Computed values

AgBC4N4 (space group P-43m); r2SCAN meta-GGA; calculated smallest direct gap: 4.632 eV